DFT results

1. ScAu<sub>6</sub>Zn (space group P4/mmm): SevenNet-l3i5 (machine-learned potential) c<sub>11</sub> 135.7 GPa, c<sub>12</sub> 119.4 GPa, c<sub>13</sub> 117.5 GPa, c<sub>33</sub> 146.3 GPa, c<sub>44</sub> 4.03 GPa
2. RbAgSiCl<sub>6</sub> (space group P312): LDA c<sub>11</sub> 40.05 GPa, c<sub>12</sub> 34.07 GPa, c<sub>13</sub> 20.12 GPa, c<sub>33</sub> 19.22 GPa, c<sub>44</sub> 12.78 GPa
3. ScWN<sub>3</sub> (space group R3c), lattice fixed to that of YWN<sub>3</sub>: r2SCAN c<sub>11</sub> 301.2 GPa, c<sub>12</sub> 120.2 GPa, c<sub>13</sub> 68.82 GPa, c<sub>33</sub> 191.8 GPa, c<sub>44</sub> -36.94 GPa
4. SrCu<sub>3</sub>Ge<sub>4</sub>O<sub>12</sub> (space group Im-3): PBEsol (remark: doubtful: two programs disagree under PBEsol) c<sub>11</sub> 385.4 GPa, Poisson's ratio from the Hill-averaged bulk and shear moduli 0.254, longitudinal wave velocity of the polycrystalline aggregate 7.579 km s⁻¹
5. Ti5Mo (space group P-3m1): r2SCAN (remark: doubtful: the cell is unstable against strain in DFT) c<sub>11</sub> 4.35 GPa, c<sub>12</sub> 277.6 GPa, c<sub>13</sub> 110.3 GPa, c<sub>33</sub> 186.7 GPa, c<sub>44</sub> -7.30 GPa
6. LiHfPd<sub>2</sub> (space group Fm-3m), lattice fixed to that of MgHfPd<sub>2</sub>: SevenNet-0 (machine-learned potential) c<sub>11</sub> 79.47 GPa, c<sub>12</sub> 84.78 GPa, c<sub>44</sub> 13.17 GPa
7. TaPdAg (space group I4mm): r2SCAN (remark: doubtful: the cell is unstable against strain in DFT) c<sub>11</sub> 198.7 GPa, c<sub>12</sub> 228.9 GPa, c<sub>13</sub> 151.7 GPa, c<sub>33</sub> 285.5 GPa, c<sub>44</sub> 80.18 GPa
8. NaCrTe<sub>2</sub> (space group R-3m): PET-OMat-S (machine-learned potential) (remark: doubtful: the cell is unstable against strain in DFT) c<sub>11</sub> 46.80 GPa, c<sub>12</sub> 13.50 GPa, c<sub>13</sub> 18.39 GPa, c<sub>33</sub> 93.66 GPa, c<sub>44</sub> -8.97 GPa
9. AgLi<sub>2</sub>LaBi<sub>2</sub> (space group P-3m1), lattice fixed to that of NaLi<sub>2</sub>LaBi<sub>2</sub>: PBEsol c<sub>11</sub> 68.80 GPa, c<sub>12</sub> 16.86 GPa, c<sub>13</sub> 18.00 GPa, c<sub>33</sub> 62.99 GPa, c<sub>44</sub> 10.34 GPa
10. BaCaNH (space group P6<sub>3</sub>mc): r2SCAN (remark: doubtful: the cell is unstable against strain in DFT) c<sub>11</sub> 66.66 GPa, c<sub>12</sub> 71.42 GPa, c<sub>13</sub> 25.09 GPa, c<sub>33</sub> 81.33 GPa, c<sub>44</sub> 28.26 GPa
11. ScTaN2O (space group P4mm): BEEF-vdW c<sub>11</sub> 178.5 GPa, c<sub>12</sub> 72.70 GPa, c<sub>13</sub> 44.24 GPa, c<sub>33</sub> 73.69 GPa, c<sub>44</sub> -230.1 GPa
12. AuPd<sub>4</sub>Sb (space group R-3m): PET-MAD-S 1.6 (machine-learned potential) c<sub>11</sub> 152.3 GPa, c<sub>12</sub> 124.2 GPa, c<sub>13</sub> 113.9 GPa, c<sub>33</sub> 141.6 GPa, c<sub>44</sub> -5.60 GPa
13. Lu2NBi (space group P4/nmm): r2SCAN (remark: doubtful: the cell is unstable against strain in DFT) c<sub>11</sub> 117.4 GPa, c<sub>12</sub> 141.3 GPa, c<sub>13</sub> 26.46 GPa, c<sub>33</sub> 137.9 GPa, c<sub>44</sub> 24.34 GPa
14. Ni6CuAgGa4 (space group I4/mmm): PET-OMat-S (machine-learned potential) (remark: doubtful: it relaxed to a cell whose proportions differ from the given one's by over 8%) c<sub>11</sub> 236.1 GPa, c<sub>12</sub> 59.38 GPa, c<sub>13</sub> 145.0 GPa, c<sub>33</sub> 156.2 GPa, c<sub>44</sub> 78.54 GPa
15. K3VTe4 (space group I-43m): LDA c<sub>11</sub> 34.87 GPa, c<sub>12</sub> 9.55 GPa, c<sub>44</sub> -1.87 GPa
16. VCu (space group Pm-3m): rev-vdW-DF2 (remark: doubtful: the cell is unstable against strain in DFT) c<sub>11</sub> 169.3 GPa, c<sub>12</sub> 176.8 GPa, c<sub>44</sub> 84.37 GPa
17. TlRbLi<sub>2</sub>Te<sub>2</sub> (space group P4mm): r2SCAN c<sub>11</sub> 33.98 GPa, c<sub>12</sub> 2.52 GPa, c<sub>13</sub> 12.28 GPa, c<sub>33</sub> 20.22 GPa, c<sub>44</sub> -0.80 GPa
18. Rb<sub>4</sub>HfTe<sub>4</sub> (space group I-42m): SevenNet-0+D3(BJ) (machine-learned potential) c<sub>11</sub> 17.40 GPa, c<sub>12</sub> 5.65 GPa, c<sub>13</sub> 5.77 GPa, c<sub>33</sub> 17.28 GPa, c<sub>44</sub> -0.29 GPa
19. Sn<sub>3</sub>CdS<sub>4</sub> (space group P-43m): PET-OMat-S (machine-learned potential) (remark: doubtful: the cell is unstable against strain in DFT) c<sub>11</sub> 38.17 GPa, c<sub>12</sub> 39.07 GPa, c<sub>44</sub> -24.76 GPa
20. Sc<sub>4</sub>Ru (space group I4/m): PET-OMat-S (machine-learned potential) c<sub>11</sub> 76.06 GPa, c<sub>12</sub> 55.13 GPa, c<sub>13</sub> 47.74 GPa, c<sub>33</sub> 136.2 GPa, c<sub>44</sub> 31.02 GPa
21. Zr6C2N (space group P-31m): r2SCAN (remark: doubtful: the cell is unstable against strain in DFT) c<sub>11</sub> 281.4 GPa, c<sub>12</sub> 42.28 GPa, c<sub>13</sub> 62.34 GPa, c<sub>33</sub> 253.5 GPa, c<sub>44</sub> -4.74 GPa
22. NiMo (space group Pm-3m): PET-OMat-S (machine-learned potential) (remark: doubtful: the cell is unstable against strain in DFT) c<sub>11</sub> 75.06 GPa, c<sub>12</sub> 290.5 GPa, c<sub>44</sub> 65.01 GPa
23. AuTaBr<sub>6</sub> (space group R-3): SevenNet-0 (machine-learned potential) c<sub>11</sub> -18.90 GPa, c<sub>12</sub> 48.88 GPa, c<sub>13</sub> 11.48 GPa, c<sub>33</sub> 28.24 GPa, c<sub>44</sub> -74.71 GPa
24. PtNi<sub>3</sub>Cu<sub>3</sub>Al (space group R3m): MACE-MPA-0 (machine-learned potential) c<sub>11</sub> 279.6 GPa, c<sub>12</sub> 128.3 GPa, c<sub>13</sub> 89.37 GPa, c<sub>33</sub> 292.2 GPa, c<sub>44</sub> 32.29 GPa
25. PtAuSn<sub>6</sub> (space group R-3): PET-OMAD-S (machine-learned potential) c<sub>11</sub> 89.92 GPa, c<sub>12</sub> 69.86 GPa, c<sub>13</sub> 61.53 GPa, c<sub>33</sub> 57.73 GPa, c<sub>44</sub> 4.10 GPa
26. Nb4Cu3 (space group I4/mmm): PET-OMAD-S (machine-learned potential) c<sub>11</sub> 238.2 GPa, c<sub>12</sub> 117.7 GPa, c<sub>13</sub> 131.4 GPa, c<sub>33</sub> 222.8 GPa, c<sub>44</sub> 69.16 GPa
27. carbon disulfide (CS<sub>2</sub>) (space group P4<sub>2</sub>/mnm), P = 4 GPa: r2SCAN+D3(BJ) c<sub>11</sub> 30.06 GPa, c<sub>12</sub> 29.87 GPa, c<sub>13</sub> 21.48 GPa, c<sub>33</sub> 40.32 GPa, c<sub>44</sub> 11.07 GPa
28. CsNa2TaSe4 (space group I-42m), on the lattice of CsNa2VSe4: PBEsol c<sub>11</sub> 46.14 GPa, c<sub>12</sub> 23.13 GPa, c<sub>13</sub> 13.83 GPa, c<sub>33</sub> 29.71 GPa, c<sub>44</sub> 3.45 GPa
29. IrNiCu<sub>9</sub>Al (space group P3m1): PET-OMat-S (machine-learned potential) c<sub>11</sub> 261.3 GPa, c<sub>12</sub> 120.1 GPa, c<sub>13</sub> 84.80 GPa, c<sub>33</sub> 300.4 GPa, c<sub>44</sub> 32.03 GPa
30. Ba2ZnB2O6 (space group R-3m): WC (remark: doubtful: the cell is unstable against strain in DFT) c<sub>11</sub> 215.2 GPa, c<sub>12</sub> 151.9 GPa, c<sub>13</sub> 56.73 GPa, c<sub>33</sub> 112.0 GPa, c<sub>44</sub> -4.18 GPa
31. Co<sub>2</sub>FePd (space group P4/nmm): PBEsol c<sub>11</sub> 304.7 GPa, c<sub>12</sub> 158.9 GPa, c<sub>13</sub> 188.7 GPa, c<sub>33</sub> 266.6 GPa, c<sub>44</sub> 132.6 GPa, Poisson's ratio from the Hill-averaged bulk and shear moduli 0.318
32. Rh2CuAl4 (space group I4/mmm): PBEsol (remark: doubtful: the cell is unstable against strain in DFT) c<sub>11</sub> 125.7 GPa, c<sub>12</sub> 190.7 GPa, c<sub>13</sub> 85.27 GPa, c<sub>33</sub> 248.6 GPa, c<sub>44</sub> 85.55 GPa